Calculated properties

formula; space group; functional; mean bond length at the Ga site for 2-fold coordination [Å]
In₃Ga₂N₂As₃; Cm; DFT (PBE); 2.093